Computed values

| Formula | Space group | System | Functional | Remark | Result |
|---|---|---|---|---|---|
| MoCrB | P4/nbm | superlattice with 2/2 periodicity | r2SCAN+rVV10 | - | density of states N(E) averaged over approximately EF ± 0.4 eV 0.705 states/eV per atom |
| PbSn2GaIr4 | P-6m2 | superlattice with 1/1 periodicity | r²SCAN | - | density of states N(E) averaged over approximately EF ± 0.4 eV 0.439 states/eV per atom |
| Mo3Cd | Pm-3n | - | DFT-LDA | doubtful: the average over energy may be far from the value at the Fermi level itself, and can even change the other way | density of states N(E) averaged over approximately EF ± 0.4 eV 0.652 states/eV per atom |
| PbCoMnZr | F-43m | - | r2SCAN+rVV10 | not the ground state | density of states N(E) averaged over approximately EF ± 0.4 eV 0.848 states/eV per atom; spin polarization near the Fermi level -71.50 %; max. atomic spin moment ms 3.665 μ_B |
| HfMn2Co2Zn | Imm2 | 1 + 1 superlattice | DFT-LDA | not the ground state | density of states N(E) averaged over approximately EF ± 0.4 eV 1.146 states/eV per atom; spin polarization near the Fermi level 9.14 %; max. atomic spin moment ms 0.900 μ_B |
| gold (Au) | P6/mmm | - | r²SCAN | - | density of states N(E) averaged over approximately EF ± 0.4 eV 0.261 states/eV per atom |
| Zn4Au4LuYMg2 | P2/c | superlattice with 2/2 periodicity | MS-PBEl | - | density of states N(E) averaged over approximately EF ± 0.4 eV 0.418 states/eV per atom |
| RuPd | P-3m1 | superlattice with 4/4 periodicity | LAK | - | density of states N(E) averaged over approximately EF ± 0.4 eV 1.176 states/eV per atom |
| AlB2-type tungsten diboride | - | - | GGA-PBEsol | - | density of states N(E) averaged over approximately EF ± 0.4 eV 0.436 states/eV per atom |
| Pt3Au | Pm-3m | - | TM | doubtful | density of states N(E) averaged over approximately EF ± 0.4 eV 1.124 states/eV per atom |
| RuCoFeGe | P3m1 | superlattice with 3/3 periodicity | HISS | - | density of states N(E) averaged over approximately EF ± 0.4 eV 0.211 states/eV per atom; spin polarization near the Fermi level 40.25 %; max. atomic spin moment ms 3.495 μ_B |
| Rh2VMn | P4/mmm | superlattice with 3/3 periodicity | HSE | not the ground state | density of states N(E) averaged over approximately EF ± 0.4 eV 0.543 states/eV per atom; spin polarization near the Fermi level 15.06 %; max. atomic spin moment ms 4.186 μ_B |